Q: What does r²SCAN-D4//ωB97X-D3(BJ) give for gaseous MoH4 (name: molybdenum tetrahydride) (remark: not checked against measurements)?
A: The vertical ionization energy is 9.52 eV, the adiabatic ionization energy (the cation is rearranged) is 8.09 eV, the vertical electron affinity is 0.60 eV, the adiabatic electron affinity is 1.15 eV and the anion vertical detachment energy is 1.59 eV.